Calculated properties

crystal  space group  theory  bulk modulus B_0 [GPa]
BiBrHg3SSe3  P6_3mc, no. 186  r2SCAN+rVV10  32
Ga2IrO6  P312, no. 149  r2SCAN  204
RbBi3S5  Pnma  r2SCAN+rVV10  36
CoMo2Ni3Si3  Pnma, no. 62  r2SCAN  221
K4MoO4  P-42_1c, no. 114  r2SCAN  38
Ti3WO8  Pm  r2SCAN+U  203
BaO4Sc2  C2/c, no. 15  r2SCAN  129
CoB  R-3m  r2SCAN  232
ZnSiN2  I-42d  r2SCAN  217
ZrTi2Co  Cmcm  r2SCAN  126
Pd3S2  R32  r2SCAN  113
Co3Si2TcV2  Pn-3m, no. 224  r2SCAN  245